Computed values

Within DFT-PBE, the (11-20) facet of w-boron nitride in P63mc, #186 (6.4 Å film) is found to have an ionization potential of 6.47 eV.

The (11-20) facet of Ga2CS in R3m, #160 (7.0 Å film) was studied in HSE06@PBE, where its ionization potential equals 5.73 eV.

Within PBE0@PBE, a 2D sheet of HfZrSe4 in C2/m, #12 (3 layers) (remark: doubtful: the step to a band edge, which was taken from another method's bands, may not hold here) is found to have an ionization potential of 6.22 eV.

The (10-10) facet of wurtzite aluminum monophosphide in P63mc, #186 (13.4 Å film) was studied in BLYP, where its ionization potential equals 5.46 eV.

Within DFT-PBEsol, the (11-20) facet of NaBiS2 (sodium bismuth disulfide) in R-3m, #166 (6.1 Å film) is found to have an ionization potential of 4.52 eV.

Within r²SCAN+rVV10, the (11-20) facet of GaAlSb2 in P3m1, #156 (4.4 Å film) is found to have an ionization potential of 5.45 eV.

Within DFT-HSE06, Se-site As in a sheet of In2SeS (1 in 8) is found to have an ionization potential of 6.36 eV.

Within PBE+D4, the (100) surface of LuInO3 in C2/m (11.7 Å film) is found to have an ionization potential of 6.17 eV.